Within r²SCAN, cadmium sulfide (000-1) contacted by potassium is found to have an interface energy of -1.93 J/m². Within r²SCAN, aluminum antimonide (110) contacted by niobium is found to have an interface energy of 0.654 J/m².